* Zr3Mo8SiO32 [P1], no spin: r²SCANh calculated energy gap 3.89 eV